Simulation summary

DFT (r2SCAN) run on tetragonal Ti3Ir2Pd (P4/mmm) finished: DOS near E_F (about ±0.2 eV) = 1.038 states/eV per atom
hybrid DFT (HSE06) run on tetragonal MoPtPdNi (P4mm), (110) face, 3.8 Å film finished: DOS near E_F (about ±0.2 eV) = 0.700 states/eV per atom
DFT-PBEsol run on tetragonal HfTa4Ir5 (P4/mmm), (110) face, 4.1 Å film finished: DOS near E_F (about ±0.2 eV) = 0.957 states/eV per atom
DFT-PBEsol run on hexagonal SrCu3 (P63/mmc) finished: DOS near E_F (about ±0.2 eV) = 0.415 states/eV per atom
hybrid DFT (HSE06) run on rhombohedral CoAg2Cu (R3m), (11-20) face, 8.1 Å film finished: DOS near E_F (about ±0.2 eV) = 0.291 states/eV per atom, DOS spin polarization near E_F = -14.49 %, maximum spin magnetic moment on a single atom = 2.074 μ_B
rVV10 run on PtTa2S4Se2 (C2/m), sheet, 2 layers finished: DOS near E_F (about ±0.2 eV) = 0.173 states/eV per atom
BLYP run on MgAg3, (0001) film, about 7 Å thick, with Cu for the outermost Ag (remark: doubtful) finished: DOS near E_F (about ±0.2 eV) = 0.514 states/eV per atom
AM05 run on orthorhombic Ba3Rh (Cmcm), (100) face, 10.6 Å film finished: DOS near E_F (about ±0.2 eV) = 0.786 states/eV per atom
BEEF-vdW run on tetragonal La2AuGe (P4/mmm), (110) face, 5.1 Å film finished: DOS near E_F (about ±0.2 eV) = 1.127 states/eV per atom
DFT (LDA) run on monoclinic Pt4Ag (C2/m) finished: DOS near E_F (about ±0.2 eV) = 1.438 states/eV per atom
DFT (LDA) run on hexagonal Cu3Sn (P63/mmc), (0001) face, 4.2 Å film finished: DOS near E_F (about ±0.2 eV) = 0.501 states/eV per atom
hybrid DFT (HSE06) run on hexagonal Hf4GeC2P (P-6m2) finished: DOS near E_F (about ±0.2 eV) = 0.251 states/eV per atom
DFT (r2SCAN) run on TiRuRhZn, (110) film, about 8 Å thick finished: DOS near E_F (about ±0.2 eV) = 0.565 states/eV per atom
DFT-PBEsol run on anti-post-perovskite V3PN, (110) face, 8.8 Å film finished: DOS near E_F (about ±0.2 eV) = 0.863 states/eV per atom
rVV10 run on SrInSn4 (Immm), (010) surface, 14.0 Å film finished: DOS near E_F (about ±0.2 eV) = 0.473 states/eV per atom
optB86b-vdW run on orthorhombic V2Ru2Ga (Cmcm) finished: DOS near E_F (about ±0.2 eV) = 0.501 states/eV per atom
r2SCAN+SOC run on cubic PtPdCu2 (Fm-3m), (110) face, 10.5 Å film finished: DOS near E_F (about ±0.2 eV) = 1.083 states/eV per atom
HSE12s run on tetragonal Sc4ZrNi5 (P4/mmm), (101) face, 6.1 Å film finished: DOS near E_F (about ±0.2 eV) = 0.502 states/eV per atom
hybrid DFT (HSE06) run on tetragonal CoPd3 (I4/mmm), (100) face, 5.7 Å film finished: DOS near E_F (about ±0.2 eV) = 0.331 states/eV per atom, DOS spin polarization near E_F = -33.51 %, maximum spin magnetic moment on a single atom = 2.634 μ_B
BEEF-vdW run on tetragonal Pd5Zn2Al (I4/mmm), (100) face, 10.0 Å film finished: DOS near E_F (about ±0.2 eV) = 0.352 states/eV per atom
HSEsol run on tetragonal CoNiCu3Al5 (P4mm) finished: DOS near E_F (about ±0.2 eV) = 0.146 states/eV per atom, DOS spin polarization near E_F = 9.82 %, maximum spin magnetic moment on a single atom = 1.112 μ_B
DFT (LDA) run on Y4RuCu3 (P4/mmm) finished: DOS near E_F (about ±0.2 eV) = 0.672 states/eV per atom
DFT (LDA) run on Li2CdGe (Fm-3m), (110) surface, 6.7 Å film finished: DOS near E_F (about ±0.2 eV) = 0.426 states/eV per atom
HSE12 run on Zr2Pt2Ga (C2/c), (010) surface, 11.2 Å film finished: DOS near E_F (about ±0.2 eV) = 0.480 states/eV per atom